DFT results

With HSE06 with spin-orbit coupling, we obtain for palladium bismuth sulfide (Pd$_3$Bi$_2$S$_2$) [I2$_1$3, no. 199] a computed band gap of 0.0 eV.